First-principles data

| Compound | Space group | System | Functional | Calculated band gap [eV] |
|---|---|---|---|---|
| GeO8SiSn2 | #71 | biaxially strained by -2.25% in the (001) plane | PBE | 2.09 |
| GeO8Sn3 | #3 | +1% [010] uniaxial strain | PBE | 0.51 |
| C5Hf2NbTi2 | #160 | - | PBE | 0.00 |
| GeI2 (germanium diiodide) | - | two-dimensional structure | r2SCAN+D3(BJ) | 2.44 |
| AgBiIn | #44 | -2% [010] uniaxial strain | WC | 0.00 |
| Si2TiZr | #31 | +3% [100] uniaxial strain | PBE | 0.00 |
| Ge2HfO8Zr | #89 | +2.4% (001) biaxial strain, out-of-plane dimension fixed | HSE06@PBE | 5.53 |
| tetragonal potassium niobate | - | +0.8% [100] uniaxial strain | HSE06 | 2.88 |